Simulation summary

Calculations on the Sn–vacancy pair moving on the Ti sublattice in anatase TiO2 (4- charge state) with hybrid DFT (HSE06) (remark: The r2SCAN search in 96 sites also met a path whose top is at only about 2.1 eV) yield a three-dimensional migration energy of 2.62 eV and a highest saddle-point energy for solute jumps of 2.77 eV. With hybrid DFT (HSE06), we obtain for migration of the In interstitial in cuprite Cu2O (1+ charge state) a three-dimensional migration energy of 0.43 eV. With DFT (r2SCAN), we obtain for O vacancy hopping in rhombohedral LiTaO3 (2+ charge state) (remark: not checked against measurements) a hopping barrier ΔEm for the second-shortest site-to-site jump (2.79 Å) of 1.17 eV. With r²SCAN on a learned potential's paths, we obtain for Sc migration by the vacancy mechanism in Sc6WO12 (R-3) (charge: 3, path: the easiest) an activation energy for migration of 2.28 eV. Calculations on migration of the Ti interstitial in rock-salt MgO (4+ charge state) with RPA+ on r²SCAN's orbitals (remark: In r2SCAN another form that isn't compact lies up to 0.3 eV below the one that the barrier counts from; this method missed its lab check) yield a three-dimensional diffusion barrier of 2.52 eV. Calculations on migration of the Hf interstitial in zinc-blende GaSb (1+ charge state, unpaired electrons: 3) with DFT (r2SCAN) (remark: If the spin changes on the way, to 1 unpaired electrons, the barrier in r2SCAN could be as low as 1.19 eV) yield a three-dimensional diffusion barrier of 1.57 eV. With hybrid DFT (HSE06), we obtain for the P–vacancy pair moving on the Si sublattice in 3C-SiC (neutral charge state, unpaired electrons: 1) (remark: this method missed its lab check) a three-dimensional diffusion barrier of 5.07 eV. Calculations on migration of the Ba interstitial in Ba1 O6 W1 Zr1 (#163) (ion charge: 2, path: the easiest) with HSE06 on a learned potential's paths yield an activation energy for migration of 0.90 eV.